Simulation summary

- vanadium tungsten niobium sulfide VW<sub>2</sub>NbS<sub>8</sub> (Pmm2): vdW-DF-C09 magnetic moment 0.00 μB per atom
- LaMnAl2 (P4/mmm): GGA-PBE magnetic moment 0.33 μB per atom